Simulation summary

CCo3Mn [#221] (transition: Curie) was studied in r2SCAN linear response, mean field, where its mean-field Curie temperature by linear response equals 1174 K.

Fe4O12Sm3Th [#1] (transition: Curie) was studied in r2SCAN+U linear response, where its mean-field Curie temperature by linear response equals 598 K, its Curie-Weiss temperature by linear response equals -545 K and its magnon bandwidth by linear response equals 77 meV.

Ruddlesden-Popper FeO4Sr2 (transition: Curie) was studied in PBE linear response, mean field, where its mean-field Curie temperature by linear response equals 986 K.

Within r2SCAN linear response, mean field, CrO6RuSr2 [#148] (transition: Curie) is found to have a mean-field Curie temperature by linear response of 796 K.

Within PBE+U linear response, mean field, vanadium(IV) oxide [#29] (transition: Curie) is found to have a mean-field Curie temperature by linear response of 318 K.

Within PBE linear response, mean field, Fe7Ni [Im-3m] (transition: Curie) is found to have a mean-field Curie temperature by linear response of 1282 K.

Within PBE linear response, mean field, C14 Be2Fe (transition: Curie) is found to have a mean-field Curie temperature by linear response of 1418 K.

Within r2SCAN+U linear response, GeMn3O12Pr4 [#2] (transition: Curie) is found to have a mean-field Curie temperature by linear response of 584 K, a Curie-Weiss temperature by linear response of 443 K, a magnon bandwidth by linear response of 161 meV and a spin-wave stiffness by linear response of 153 meV Å².

Within PBE linear response, mean field, CoMnSi [#189] (transition: Curie) is found to have a mean-field Curie temperature by linear response of 1063 K.

Within PBE linear response, mean field, CaCu5-type Co5Th (transition: Curie) is found to have a mean-field Curie temperature by linear response of 1197 K.

ordered CoSe0.5S1.5 [#4] (transition: Curie) was studied in PBE linear response, mean field, where its mean-field Curie temperature by linear response equals 435 K.

spinel manganous ferrite [#227] (transition: Curie) was studied in r2SCAN linear response, where its mean-field Curie temperature by linear response equals 1086 K, its Curie-Weiss temperature by linear response equals -1142 K, its magnon bandwidth by linear response equals 181 meV and its spin-wave stiffness by linear response equals 632 meV Å². Experimentally, MnFe2O4 (Fd-3m) has a Curie-Weiss temperature of 580 K (spinel, polycrystal, magnetic susceptibility).